First-principles data

compound	system	theory	remark	breaking C-O bond distance at the TS [angstrom]	ν‡ (magnitude of the imaginary frequency, fixed slab) [cm⁻¹]	net charge on the adsorbate at the saddle point (Bader partitioning) [e]	ZPE correction to the forward barrier [eV]
reaction HCOOH* → HCO* + OH* on Ru(10-15) precovered with 2.2 tmm per nm²	1.35 nm² cell, tmm: trimethylenemethane	rev-vdW-DF2	the layer has a lower arrangement that the search missed; counts from the reactant's rearranged layer; the search may have missed a lower arrangement of the layer	2.12	161	-0.78	-0.08